Formula & Symmetry & Theory & Result \\
\hline
Mo4InAlC2 & P-6m2 & DFT (r2SCAN) & Al 3p electron count per atom (filled states) 2.1; mean energy of the filled aluminum 3p states measured from the Fermi level -3.62 eV; C 2p electron count per atom (filled states) 3.1; mean energy of the filled carbon 2p states measured from the Fermi level -5.73 eV \\
Ge1 Ir2 Ni8 & C2/m & DFT (r2SCAN) & Ni 3d electron count per atom (filled states) 8.8; mean energy of the filled nickel 3d states measured from the Fermi level -2.15 eV; Ir 5d electron count per atom (filled states) 8.0; mean energy of the filled iridium 5d states measured from the Fermi level -3.75 eV; Ge 4s electron count per atom (filled states) 1.5; mean energy of the filled germanium 4s states measured from the Fermi level -10.06 eV \\
C₆H₅CuN₄O₂S & P2₁/c & r2SCAN+rVV10 & Cu 3d electron count per atom (filled states) 9.7; occupied Cu 3d band center relative to the valence band maximum -1.45 eV; C 2p electron count per atom (filled states) 2.4; occupied C 2p band center relative to the valence band maximum -6.24 eV; O 2p electron count per atom (filled states) 4.4; occupied O 2p band center relative to the valence band maximum -4.81 eV \\
Ga2 V1 Zr1 & Pnma & DFT (r2SCAN) & Ga 4p electron count per atom (filled states) 2.3; mean energy of the filled gallium 4p states measured from the Fermi level -3.16 eV \\